Computed values

orthorhombic bismuth sulfide, -0.8% uniaxial deformation along [001] by r2SCAN+D3(BJ) → distance from Bi to its farthest first-shell neighbor 3.411 angstrom, average transverse strain 0.211 %
Ba2Nb2O7 [C2/m, no. 12], +3% uniaxial deformation along [010] by DFT (LDA) → volume per atom 19 Å^3/atom